SiF₂N(CH₃)₂* → N(CH₃)₂* + SiF₂* on Si-terminated NbSi₂(101̄2); RPBE//rev-vdW-DF2 (remark: not checked against measurements); energy of reaction with all species adsorbed separately: 0.38 eV
CH₃CHCH₃ on the (110) surface of tungsten; rev-vdW-DF2; minimum adsorbate–surface C–W distance: 2.30 angstrom; minimum adsorbate–surface H–W distance: 2.02 angstrom; longest C-C bond length in the adsorbate: 1.54 angstrom; C–H bond length in the adsorbate: 1.16 angstrom
product complex of the gas-phase protolysis Rh(C2H4)2(acac) + HCl → Rh(C2H4)2Cl + Hacac, singlet; Hacac: acetylacetone (enol), acac: acetylacetonate; ωB97X-D3(BJ); ΔS(298 K, 1 bar) relative to separated reactants: -126.5 J/(mol K); sum of Hirshfeld charges on the atoms of the first reactant: 0.23 e
K adsorbed on free-standing single-layer 2H-WS₂; rev-vdW-DF2 (remark: depends on the cell's size; not checked against measurements); binding energy of the free neutral atom to the sheet (positive if bound): 1.36 eV
C54 TiSi₂, pair made of a titanium vacancy and vanadium on the titanium site, lowest-energy structure on the migration pathway; RPBE (remark: a rival form or path lies close; not checked against measurements); relaxation volume ΔV_rel: -8.6 Å^3
monoclinic ZrO₂ (P2₁/c, No. 14), oxygen vacancy, charge 0, on the O site with 4 Zr at 2.15 to 2.27 Å, atom: O with 4 Zr at 2.12 to 2.34 Å, 2.5 Å from the defect; r2SCAN meta-GGA (remark: the vacancy's electrons may be shared out unevenly); ground-state Bader charge of O: -1.38 e; Bader charge difference Δq of O (defective minus pristine crystal): -0.02 e
bare MgO(100) surface, intact adsorbed WF6, adsorption density 0.71 nm⁻²; r2SCAN on r2SCAN+rVV10 geometries (remark: a bond of the surface opens); vacuum level (VL) shift due to the adsorbate, referenced to the adsorbate-free surface: 0.97 eV
(0001) surface of α-quartz (SiO₂) with 9.7 geminal silanol groups per nm², N atom (in C11H25HfN3; bonded to H, 2 C and Hf; donating an H bond to O; N-C 1.47 to 1.48 Å, N-Hf 2.39 Å) of reacted HfCp(NMe2)3 (turned into C11H25HfN3 (with H2 from the slab, on O)), adsorption density 0.70 nm⁻²; r2SCAN ΔSCF on r2SCAN+rVV10 geometries (remark: not checked against measurements; other products may be lower); N 1s core-level shift (CLS) from the N site with 2 C and one Hf as bonded neighbors in gas-phase Hf(C5H5)(NMe2)3: 3.18 eV; N 1s XPS binding energy shift due to initial-state effects, relative to N attached to 2 C and Hf in HfCp(NMe2)3 precursor vapor: 3.28 eV; final-state component of the N 1s CLS vs N bonded to 2 C and Hf in HfCp(NMe2)3(g): -0.10 eV
clean Cu(111), one impact of a neutral 5 eV Cl atom, impact along the surface normal, target point offset 0.1 Å from the highest Cu, lateral distances 0.10 Å to top Cu and 1.36 Å to subsurface Cu (2.1 Å deep), substrate temperature 0 K; r2SCAN molecular dynamics (remark: the total energy wasn't well conserved; one trajectory, not a mean); energy of the most energetic Cu recoil in the target: 5.92 eV
zinc-blende Ge₀.₅Si₀.₅, lead on the silicon site, ordered structure, neutral charge state, defect concentration 1×10²⁰ cm⁻³; HSE06 (partly with r2SCAN force constants) + T-matrix and Boltzmann transport (remark: the same calculation in r2SCAN missed its lab check; the real, disordered material conducts heat much less well); average rate of phonon scattering by defects at 0.5 THz from bond-stiffness changes alone: 0.0023 ns⁻¹; average rate of phonon scattering by defects at 1 THz from bond-stiffness changes alone: 0.039 ns⁻¹; average rate of phonon scattering by defects at 1.5 THz from bond-stiffness changes alone: 0.26 ns⁻¹; average rate of phonon scattering by defects at 2 THz from bond-stiffness changes alone: 1.9 ns⁻¹; average rate of phonon scattering by defects at 3 THz from bond-stiffness changes alone: 61 ns⁻¹; average rate of phonon scattering by defects at 4 THz from bond-stiffness changes alone: 28 ns⁻¹
otherwise H-covered 4H-SiC(0001), reaction CH3* + H* → CH2* + H2(g) (elimination from an adsorbed fragment; the group's H leaves with the other site's H, and its C atom bonds to that site) at two neighbouring top atoms (Si-CH3 and Si-H), 0.98 nm² cell; HSE06-D3(BJ)//r2SCAN+rVV10 (remark: not checked against measurements); E(separated products) − E(initial state): 2.77 eV; reaction energy (to the adsorbed products, before desorption): 2.70 eV; ΔE for desorption of the volatile product: 0.07 eV
Si(110) surface with each topmost Si atom bonded to one H atom, etch step (*Si)(*SiH)2SiH + CF3(g) → (*Si)(*SiH)2Si• + CHF3(g) (CF3• taking H), supercell cross-section 1.25 nm²; HSE06-D3(BJ)//r2SCAN+rVV10 with a ωB97M-V cluster correction (remark: not checked against measurements); energy of adsorption before reaction (negative = favourable): -0.14 eV; ΔE (separated reactants → separated products): -1.27 eV; adsorbed product complex energy with respect to the isolated reactants: -1.41 eV; energy required to desorb the volatile reaction product: 0.13 eV
a-TiO₂ (4.1 OH/nm²), reaction MoCl5 → MoCl4* + Cl* at a full inhibitor layer of 3-hexyne (bound by hexyne + H* → C6H11*; 2.7 per nm²), less one molecule per cell,, simulation cell cross-section 1.46 nm²; r2SCAN+rVV10 (remark: not checked against measurements; one patch of a glass that a learned potential made); ΔE_r for forming the adsorbed products from the non-interacting reactants: -1.41 eV
YAG (Al₅Y₃O₁₂) (Ia3̄d, No. 230), copper interstitial; G0W0 from r2SCAN + r2SCAN relaxation energies (remark: a lower state may be missing; less sure for a partly filled d or f shell; the host's gap may be too narrow; not converged with the cell's size; not checked against measurements); trap level E_t − E_v (2+/+): 2.39 eV
cyclo[C(CHC)CCCHCHCH]* → CCHCHCHC(C)CHC* on Ru(0001); r2SCAN+rVV10//rev-vdW-DF2 (remark: not checked against measurements); energy of reaction with all species adsorbed separately: -0.38 eV
gaseous MoH3, name: molybdenum trihydride; binary-encounter-Bethe (BEB) theory on Hartree-Fock orbitals with an ωB97M-V threshold (remark: not checked against measurements; Hartree-Fock's electronic state may differ from DFT's); total ionization cross section at an incident electron energy of 10 eV: 0.102 Å²; total ionization cross section at an incident electron energy of 12 eV: 0.349 Å²; total ionization cross section at an incident electron energy of 15 eV: 1.66 Å²; total ionization cross section at an incident electron energy of 20 eV: 3.48 Å²; total ionization cross section at an incident electron energy of 30 eV: 5.49 Å²; total ionization cross section at an incident electron energy of 50 eV: 6.68 Å²